Calculated properties

amorphous InGaZnO₄ (a-InGaZnO₄), O atom (bonded to 2 In and 1 Ga at 1.85 to 2.17 Å), undefected host, quenched structure no. 5
functional: LAK on r2SCAN geometries
remark: such values missed their lab check; a learned potential made the glass
¹⁷O C_Q: 4.52 MHz